Computed values

When rhombohedral FrLuSe₂(112̄0) (space group R3̄m) (6.2 Å thick film) is calculated with r2SCAN+rVV10, the surface energy σ is 0.67 J m⁻². When Fe_Nb in AlCNb₂ MAX phase (site fraction 1/16) is calculated with r²SCAN, the density of states within about 0.4 eV of the Fermi energy is 0.362 states/eV per atom, the electron spin polarization in an energy window around EF is -3.43 %, the cell spin magnetic moment is 3.311 μB and the largest single-site spin moment (m_max) is 2.913 μB. We ran GGA-PBEsol on orthorhombic AgCrS₄Ti (space group I2₁2₁2₁) (remark: doubtful: the moment doesn't fit the electron count, so bands are partly filled on this k-mesh) and found that its largest single-site spin moment (m_max) is 2.671 μB. When orthorhombic AlIn₂NP₂(010) (space group Imm2) (3.9 Å thick film) is calculated with LDA (remark: doubtful: it includes the strain energy of another functional's geometry), the surface energy σ is 0.80 J m⁻². We ran r²SCAN on Pt_Au (site 2 of 2) in monoclinic Au₃O₄ (space group P2₁/c) (site fraction 1/12) and found that its unit cell dimension a is 3.953 Å, its unit cell dimension b is 9.033 Å, its c-axis lattice parameter is 5.644 Å, its average distance from the dopant site to its 4 nearest neighbors is 2.012 Å and its per-atom volume change ΔV/V0 is -0.963 %. We ran HISS on the (100) surface of AuIn8 (space group I4/mmm) (4.9 Å film) (remark: doubtful) and found that its density of states within about 0.2 eV of the Fermi energy is 0.648 states/eV per atom. When neutral v_C in hexagonal CTi₂V (space group P6₃/mmc) (32-atom supercell) is calculated with HSE (remark: doubtful: the cells may differ in a second way, such as a distortion that only some of them made, so their differences needn't come from the stated change), the density of states within about 0.4 eV of the Fermi energy is 0.661 states/eV per atom. When tetragonal AlAuTa₂(110) (space group P4/mmm) (6.0 Å thick film) is calculated with r²SCAN, the average distance from each atom to its closest neighbor is 2.801 Å, the film thickness t from the outermost nuclear positions is 4.104 Å and the shortest nearest-neighbor distance is 2.773 Å. We ran r2SCAN+D3(BJ)-ATM on As_Se (site 1 of 5) in triclinic HfSSe (space group P1) (site fraction 1/10) and found that its calculated largest gap near EF is 0.613 eV and its calculated E_LUMO − E_HOMO is 0.000 eV. We ran r²SCAN on the (111) surface of Nb2Ru6B (space group Fm-3m) (18.2 Å film) and found that its average distance from each atom to its closest neighbor is 2.191 Å, its film thickness t from the outermost nuclear positions is 15.90 Å and its shortest nearest-neighbor distance is 2.019 Å. When Au_Rh in tetragonal CeIn₅Rh (space group P4/mmm) (site fraction 1/4) is calculated with HSE12s, the density of states within about 0.4 eV of the Fermi energy is 0.329 states/eV per atom, the electron spin polarization in an energy window around EF is -1.27 %, the cell spin magnetic moment is 3.99 μB and the largest single-site spin moment (m_max) is 1.001 μB. We ran HSE on Cu_Cd (site 3 of 3) in rhombohedral Cd₅MgS₆ (space group R3) (site fraction 1/20) and found that its unit cell dimension a is 7.161 Å, its c-axis lattice parameter is 20.03 Å, its average distance from the dopant site to its 4 nearest neighbors is 2.358 Å and its per-atom volume change ΔV/V0 is -1.196 %.